RuPt5 [C2/m] by PET-MAD-S 1.6 (machine-learned potential) → G_VRH 68.11 GPa, Young's modulus (Voigt–Reuss–Hill average) 185.7 GPa, Poisson's ratio νH in the Hill approximation 0.363, polycrystalline P-wave velocity 3.996 km/s, speed of sound (shear waves, polycrystal) 1.852 km/s, ΘD (elastic) 251.8 K
LuBiO4 [P2/c, monoclinic] by MACE-MPA-0 (machine-learned potential) → G_VRH 47.64 GPa, Young's modulus (Voigt–Reuss–Hill average) 121.2 GPa, Poisson's ratio νH in the Hill approximation 0.272, polycrystalline P-wave velocity 4.016 km/s, speed of sound (shear waves, polycrystal) 2.248 km/s, ΘD (elastic) 315.6 K
Mg2AsH [R-3m, rhombohedral] by PET-MAD-S 1.6+D3(BJ) (machine-learned potential) → G_VRH 22.08 GPa, Young's modulus (Voigt–Reuss–Hill average) 56.94 GPa, elastic stiffness constant C11 86.73 GPa, elastic stiffness constant C12 20.04 GPa, elastic stiffness constant C13 23.65 GPa, elastic stiffness constant C33 99.15 GPa
Pb5Au2O8 [I4/mmm, tetragonal] by GGA-PBEsol → G_VRH 23.78 GPa, Young's modulus (Voigt–Reuss–Hill average) 65.97 GPa, elastic stiffness constant C11 131.8 GPa, elastic stiffness constant C12 123.5 GPa, elastic stiffness constant C13 56.68 GPa, elastic stiffness constant C33 147.0 GPa
Cd3ZnSe3Te [P3m1, trigonal] by PET-MAD-S 1.6 (machine-learned potential) → G_VRH 16.28 GPa, Young's modulus (Voigt–Reuss–Hill average) 43.80 GPa, elastic stiffness constant C11 71.33 GPa, elastic stiffness constant C12 36.76 GPa, elastic stiffness constant C13 31.62 GPa, elastic stiffness constant C33 83.19 GPa
Cd2Mg3ZnO6 [P1, triclinic] by r²SCAN → G_VRH 36.19 GPa, Young's modulus (Voigt–Reuss–Hill average) 98.78 GPa, Poisson's ratio νH in the Hill approximation 0.365, polycrystalline P-wave velocity 5.923 km/s, speed of sound (shear waves, polycrystal) 2.734 km/s
In2SnS [R-3m, rhombohedral] by PET-MAD-S 1.6 (machine-learned potential) → G_VRH 9.86 GPa, Young's modulus (Voigt–Reuss–Hill average) 27.56 GPa, elastic stiffness constant C11 62.44 GPa, elastic stiffness constant C12 35.57 GPa, elastic stiffness constant C13 41.78 GPa, elastic stiffness constant C33 45.11 GPa
Cu2InAlO4 [C2/m] by PET-OMAD-S (machine-learned potential) → G_VRH 54.23 GPa, Young's modulus (Voigt–Reuss–Hill average) 145.4 GPa, Poisson's ratio νH in the Hill approximation 0.341, polycrystalline P-wave velocity 6.186 km/s, speed of sound (shear waves, polycrystal) 3.039 km/s, ΘD (elastic) 446.7 K
Au2SbTe [Amm2] by MACE-MPA-0 (machine-learned potential) → G_VRH 12.48 GPa, Young's modulus (Voigt–Reuss–Hill average) 33.47 GPa, Poisson's ratio νH in the Hill approximation 0.340, polycrystalline P-wave velocity 2.219 km/s, speed of sound (shear waves, polycrystal) 1.091 km/s, ΘD (elastic) 124.0 K
Hf2V2N3 [Imm2, orthorhombic] by MACE-MPA-0 (machine-learned potential) → G_VRH 95.06 GPa, Young's modulus (Voigt–Reuss–Hill average) 249.0 GPa, Poisson's ratio νH in the Hill approximation 0.310, polycrystalline P-wave velocity 5.808 km/s, speed of sound (shear waves, polycrystal) 3.050 km/s, ΘD (elastic) 448.2 K
Al4BAs3Sb2 [Cm, monoclinic] by PET-OMat-S (machine-learned potential) → G_VRH 39.65 GPa, Young's modulus (Voigt–Reuss–Hill average) 99.04 GPa, Poisson's ratio νH in the Hill approximation 0.249, Vickers hardness (empirical model) 5.988 GPa, polycrystalline P-wave velocity 5.374 km/s, speed of sound (shear waves, polycrystal) 3.108 km/s
La2ScInN4 [P4/mmm, tetragonal] by PET-MAD-S 1.6 (machine-learned potential) → G_VRH 85.64 GPa, Young's modulus (Voigt–Reuss–Hill average) 213.7 GPa, elastic stiffness constant C11 246.9 GPa, elastic stiffness constant C12 89.72 GPa, elastic stiffness constant C13 83.18 GPa, elastic stiffness constant C33 264.9 GPa
RuNiGaAl [Pmmm, orthorhombic] by PET-OMat-S (machine-learned potential) → G_VRH 91.01 GPa, Young's modulus (Voigt–Reuss–Hill average) 233.3 GPa, Poisson's ratio νH in the Hill approximation 0.281, polycrystalline P-wave velocity 6.036 km/s, speed of sound (shear waves, polycrystal) 3.329 km/s, ΘD (elastic) 470.1 K
Al3B3As4Sb2 [P3m1, trigonal] by GGA-PBEsol → G_VRH 40.47 GPa, Young's modulus (Voigt–Reuss–Hill average) 103.9 GPa, elastic stiffness constant C11 126.3 GPa, elastic stiffness constant C12 42.77 GPa, elastic stiffness constant C13 52.30 GPa, elastic stiffness constant C33 189.6 GPa
TiPdIn [P6_3/mmc, hexagonal] by MACE-MPA-0 (machine-learned potential) → G_VRH 31.95 GPa, Young's modulus (Voigt–Reuss–Hill average) 87.39 GPa, elastic stiffness constant C11 185.4 GPa, elastic stiffness constant C12 117.5 GPa, elastic stiffness constant C13 59.53 GPa, elastic stiffness constant C33 163.6 GPa
Rb2CaZnF6 [Fm-3m, cubic] by GGA-PBEsol → G_VRH 30.32 GPa, Young's modulus (Voigt–Reuss–Hill average) 78.64 GPa, elastic stiffness constant C11 115.2 GPa, elastic stiffness constant C12 39.20 GPa, elastic stiffness constant C44 26.05 GPa